When a Zr substitutional on Ti (ZrTi) in tetragonal CuTi2S4 [I4_1/amd] (1-in-8 replacement) is calculated with GGA-PBEsol, the substitution energy E_sub is -0.49 eV.
We ran GGA-PBEsol on a Fe substitutional on Al (FeAl) in rhombohedral Li3Al2 [R-3m] (+1% (0001) biaxial strain ({111} of the parent cubic lattice), 1 out of 14 replaced) and found that its substitution energy E_sub is 1.53 eV.
When Ga substituting for Sn in SnSi3Ge4 [P-43m] (1 in 4) is calculated with r²SCAN (remark: doubtful), the substitution energy E_sub is -0.26 eV.
We ran GGA-PBEsol on a Se substitutional on Sb (SeSb) (4-fold site) in clinocervantite (SbO2) (1-in-12 replacement) and found that its substitution energy E_sub is 3.67 eV.
When an In substitutional on Pb (InPb) in 4H-PbI2 [P6_3mc] (1-in-8 replacement) is calculated with PBE+D3(BJ), the substitution energy E_sub is 0.85 eV.
When Ga substituting for Hf in Mg2GeHfO6 [R3] (1 in 4) is calculated with PET-OMat-S+D3(BJ) (machine-learned potential), the substitution energy E_sub is 6.07 eV.
We ran DFT-LDA on a Sb substitutional on Se (SbSe) in trigonal CdHgSSe [P3m1] (1-in-9 replacement) and found that its substitution energy E_sub is 1.88 eV.
We ran GGA-PBEsol on a Pt substitutional on Ni (PtNi) in rhombohedral CoNiSi4 [R-3m] (1-in-4 replacement) and found that its substitution energy E_sub is 0.20 eV.
We ran GGA-PBEsol on an Al substitutional on Cd (AlCd) in trigonal CdZnTe2 [P3m1] (1-in-9 replacement) (remark: doubtful) and found that its substitution energy E_sub is 0.71 eV.
When In substituting for Si in LuRu2Si2 [I4/mmm] (1 in 10) is calculated with r²SCAN+rVV10, the substitution energy E_sub is 2.76 eV.
When a Ga substitutional on Si (GaSi) in beta-cristobalite SiO2 [I-42d] (+1% biaxial strain in the (001) plane, 1/8 doping) is calculated with DFT-LDA, the substitution energy E_sub is 6.10 eV.
When a N substitutional (NC) in rhombohedral graphite (C) [R-3m] (1-in-32 replacement) is calculated with DFT-LDA (remark: doubtful: it includes the strain energy of another functional's geometry), the substitution energy E_sub is 0.20 eV.
When a Ge substitutional on P (GeP) in monoclinic CsH2PO4 [P2_1/m] (1-in-4 replacement) is calculated with revPBE+D3 (remark: doubtful: it includes the strain energy of another functional's geometry), the substitution energy E_sub is 4.27 eV.
When a Sb substitutional on Se (SbSe) in tetragonal Cu2AlGaSe4 [I-4] (1-in-16 replacement) is calculated with GGA-PBE, the substitution energy E_sub is 1.71 eV.
We ran SCAN on Sr substituting for Na (11-fold site) in hexagonal Na3Sb [P63/mmc] (1 in 18) (remark: doubtful: it includes the strain energy of another functional's geometry) and found that its substitution energy E_sub is 0.23 eV.
When a B substitutional on C (BC) (site 3 of 3) in monoclinic Hf3Nb2C5 [C2/m] (1-in-15 replacement) is calculated with GGA-PBEsol (remark: doubtful: it relaxed to a cell whose proportions differ from the given one's by over 8%), the substitution energy E_sub is 0.45 eV.
When an Al substitutional on Mg (AlMg) in rhombohedral MgZrN2 [R-3m] (1-in-7 replacement) is calculated with MACE-MPA-0 (machine-learned potential), the substitution energy E_sub is 0.15 eV.
When an Y substitutional on Ca (YCa) in CrB-type CaSi (1-in-16 replacement) is calculated with GGA-PBEsol, the substitution energy E_sub is -0.46 eV.
When Cl substituting for O in β-TaNO [P21/c] (1 in 8) is calculated with GGA-PBE, the substitution energy E_sub is 5.14 eV.
We ran GGA-PBEsol on a Bi substitutional on Se (BiSe) in rhombohedral Sn2S3Se [R-3m] (1-in-4 replacement) (remark: doubtful) and found that its substitution energy E_sub is 1.47 eV.
We ran DFT-LDA on a Si substitutional on As (SiAs) in wurtzite AlAs (1-in-24 replacement) (remark: doubtful: it includes the strain energy of another functional's geometry) and found that its substitution energy E_sub is 2.20 eV.
We ran r²SCAN+D3(BJ) on a Fe substitutional on Ga (FeGa) (site 1 of 2) in trigonal InGaSe2 [P3m1] (1-in-8 replacement) (remark: doubtful) and found that its substitution energy E_sub is 1.56 eV.
When a Cu substitutional on Hg (CuHg) (next to 1 Se and 3 Te) in rhombohedral Hg2SeTe [R3m] (1-in-14 replacement) is calculated with GGA-PBEsol, the substitution energy E_sub is 0.21 eV.
We ran GGA-PBE on a Sn substitutional on Sc (SnSc) (12-fold site) in monoclinic ScBAs2 [Cm] (1-in-9 replacement) and found that its substitution energy E_sub is 2.65 eV.